the Cd₂MgTe₃ (010) surface (Cc) (outermost layer Cd₂Te₂, subsurface MgCdTe₂, from the bulk band edges) was studied in r²SCAN+rVV10, where its electron affinity (EA) equals 4.00 eV.

Within r²SCAN with HSE06 band edges, La on Si's site in zinc-blende GeSi (F-43m) (in the growth that favours it most) is found to have a defect formation enthalpy with the Fermi energy at midgap of 3.89 eV.

Within r²SCAN, a silicon-on-hafnium substitution next to the oxygen vacancy in HZO (Pc) (an ordered alloy) is found to have a pairing energy ((Si_Hf-V_O)[2+] from Si_Hf[0] + V_O[2+], positive if bound) of 1.41 eV, a pairing energy ((Si_Hf-V_O)[0] from Si_Hf[0] + V_O[0], positive if bound) of 0.68 eV and a pairing energy ((Si_Hf-V_O)[-] from Si_Hf[-] + V_O[0], positive if bound) of 0.83 eV.

Within r²SCAN, the Wadsley–Roth Nb₉O₂₅P (120) surface (I4̄) (outermost layer O, subsurface O, O, O and O) is found to have a surface energy γ of 1.05 J m-2.

Within r²SCAN, the neutral phosphorus vacancy in Co₅LaP₃ (Cmcm) (site 8f at 0 0.38 0.54, P-rich) is found to have a formation enthalpy of 3.93 eV.

Within RPA+ on r²SCAN's orbitals, hydrogen hopping between interstitial positions in corundum alumina (singly positive) (remark: this method missed its lab check) is found to have a ΔEm for three-dimensional migration of 0.90 eV.

the Al₂SeO₆ (101) surface (Pnnm) (outermost layer O, subsurface AlO, from the bulk band edges) was studied in HSE, where its electron affinity (EA) equals 4.03 eV.

A titanium-on-zirconium substitution next to an yttrium-on-zirconium substitution in m-zirconia was studied in PBE0, where its pairing energy ((Ti_Zr-Y_Zr)[0] from Ti_Zr[0] + Y_Zr[0], positive if bound) equals 0.43 eV, its pairing energy ((Ti_Zr-Y_Zr)[-] from Ti_Zr[0] + Y_Zr[-], positive if bound) equals 0.20 eV and its pairing energy ((Ti_Zr-Y_Zr)[2-] from Ti_Zr[-] + Y_Zr[-], positive if bound) equals -0.11 eV.